| Crystal | Symmetry | Case | Theory | Remark | Isotropic component of the aluminum-27 hyperfine interaction [MHz] | ²⁷Al anisotropic hyperfine constant b (A∥ = a + 2b) [MHz] |
|---|---|---|---|---|---|---|
| wurtzite AlN | P6_3mc, hexagonal | magnesium–titanium complex (Mg(Al)–Ti(Al)), charge -1, spin 1/2, about Cs symmetry, nucleus: Al with 4 N at 1.87 to 1.91 Å, 3.18 Å from the atom with the most spin, mean of 2 alike | r2SCAN on HSE06 geometries | the isotropic part lacks core polarization | 10.7 | 1.04 |